TASK gives an O vacancy near the interface of monoclinic HfO2(001) on amorphous SiO2 (1.5 Å into the monoclinic HfO2 from interface 1, at a site bonded to 3 Hf) (remark: one site in one model; a lower state of another sort isn't counted; the same calculation in HSE06 missed its lab check) an E(+2/+1) − Ev, m-HfO2 of 3.09 eV.